{"compound": "CaZnGe", "space_group": "P-62m, hexagonal", "system": "(10-10) facet, 11.9 Å film", "method": "HSE", "E_vac − EF [eV]": 2.73}
{"compound": "ScInN2", "space_group": "P1, triclinic", "system": "Hf-on-Sc substitution (Hf(Sc)) (site 3 of 3), 1 in 6", "method": "r²SCAN", "lattice parameter a [Å]": 3.568, "unit-cell parameter b [Å]": 5.537, "unit cell dimension c [Å]": 9.406, "average of the 4 shortest interatomic distances from the doping site [Å]": 2.060, "atomic volume change ΔΩ/Ω0 [%]": 1.279}